DFT results

[r2SCAN] substitutional S–V_Rh pair diffusion along the Σ3 (112)[1-10] symmetric tilt grain boundary in CsCl-type RhAl (remark: not checked against measurements): defect segregation energy with respect to bulk RhAl (negative = bound) = -1.89 eV